Computed values

* NbFeN (P4/nmm): r2SCAN heat of formation -0.8 eV atom⁻¹
* Nb$_{3}$C$_{2}$P (P6$_{3}$/mmc): r2SCAN heat of formation -0.8 eV atom⁻¹
* In$_{6}$Ag$_{3}$Ba$_{2}$ (P$\bar{6}$2m): r2SCAN heat of formation -0.4 eV atom⁻¹
* C$_{8}$H$_{4}$K$_{2}$O$_{4}$ (P2$_{1}$/c): r2SCAN+rVV10 heat of formation -0.8 eV atom⁻¹
* Ga12PtTb4 (Im-3m, no. 229): r2SCAN heat of formation -0.7 eV atom⁻¹
* Sr3Ag2In7 (R-3m): r2SCAN heat of formation -0.4 eV atom⁻¹
* Cu$_{2}$KP$_{2}$S$_{6}$ (C2/m): r2SCAN+rVV10 heat of formation -0.5 eV atom⁻¹
* SrCu2Al3 (P6/mmm): r2SCAN heat of formation -0.3 eV atom⁻¹
* Cd$_{2}$Rb$_{3}$CsGe$_{2}$ (Pm): r2SCAN heat of formation -0.2 eV atom⁻¹
* Sr2SmCu2TaO8 (P4/mmm): r2SCAN+U heat of formation -2.7 eV atom⁻¹
* Cd2SbP2I (C2/c): r2SCAN+rVV10 heat of formation -0.3 eV atom⁻¹
* LaCa$_{3}$Te$_{4}$ (I4/mmm): r2SCAN+rVV10 heat of formation -1.9 eV atom⁻¹
* LiSbTeO$_{6}$ (P$\bar{3}$1c): r2SCAN heat of formation -1.4 eV atom⁻¹
* PdBa$_{3}$P$_{4}$ (Immm): r2SCAN+rVV10 heat of formation -1.1 eV atom⁻¹
* La2Y2Mg (C2/m): r2SCAN heat of formation 0.0 eV atom⁻¹
* GaIrNiLa$_{2}$ (P4/nmm): r2SCAN heat of formation -0.6 eV atom⁻¹
* PoBr (C2/m): r2SCAN+rVV10 heat of formation -0.3 eV atom⁻¹
* Ga$_{4}$B$_{6}$O$_{15}$ (R3): r2SCAN heat of formation -2.4 eV atom⁻¹
* Li5Tl2 (R-3m): r2SCAN heat of formation -0.3 eV atom⁻¹
* TlMnCl3 (Pnma): r2SCAN+U+rVV10 heat of formation -1.5 eV atom⁻¹
* ZnIrW (P4/nmm): r2SCAN heat of formation -0.2 eV atom⁻¹
* KGeF$_{6}$ (R$\bar{3}$m): r2SCAN heat of formation -2.4 eV atom⁻¹
* Zn$_{2}$RuMg$_{8}$ (C2/m): r2SCAN heat of formation 0.0 eV atom⁻¹
* RhTe2Br (C2/m): r2SCAN+rVV10 heat of formation -0.4 eV atom⁻¹
* GaFeSc (Imma): r2SCAN heat of formation -0.4 eV atom⁻¹
* ZrCs$_{2}$Te$_{3}$O$_{12}$ (R$\bar{3}$m): r2SCAN heat of formation -1.8 eV atom⁻¹
* Y$_{4}$LaS$_{6}$ (Cmcm): r2SCAN heat of formation -2.4 eV atom⁻¹
* K2SrCl4 (Pbam): r2SCAN+rVV10 heat of formation -2.6 eV atom⁻¹
* MnNb$_{3}$Ta$_{4}$ (P4/mmm): r2SCAN heat of formation 0.0 eV atom⁻¹
* Al$_{5}$AgS$_{8}$ (F$\bar{4}$3m): r2SCAN heat of formation -1.1 eV atom⁻¹
* NiMg$_{3}$Sr (Pm$\bar{3}$m): r2SCAN heat of formation 0.0 eV atom⁻¹
* Cu$_{2}$Ca$_{5}$N$_{4}$ (P4/ncc): r2SCAN heat of formation -0.8 eV atom⁻¹